Simulation summary

When ScCoSi2 (P63/mmc) is calculated with r2SCAN, the K is 144 GPa, the elastic shear modulus is 103 GPa and the elastic modulus is 249 GPa.
When SrZrSiO5 (C2/c) is calculated with r2SCAN+rVV10, the atomic volume is 13 A^3/atom.